AlN, substitutional yttrium impurity at the aluminum site complexed with a nitrogen self-interstitial, charge +1, spin 1, about C1 symmetry, nucleus: N with 4 Al at 1.85 to 1.91 Å, 3.61 Å from the atom with the most spin
functional: r2SCAN on HSE06 geometries
¹⁴N nuclear quadrupole coupling constant: -0.46 MHz
∫(ρ↑ − ρ↓) dV over the atom's Voronoi cell: 0.037 electrons